RbBr5 (P4/nbm, no. 125)
functional: DFT (r2SCAN)
net magnetic moment μ: 0.0 μB per atom

monoclinic LiBO2, no spin
functional: r²SCAN+rVV10
modulus of elasticity in shear: 42.5 GPa
modulus of elasticity: 106 GPa

Mn2Ni2N (P4/mmm, no. 123)
functional: DFT (r2SCAN)
formation energy per atom: -0.3 eV/atom

TlTaB2O6 (Cc, no. 9)
functional: DFT (r2SCAN)
formation energy per atom: -2.6 eV/atom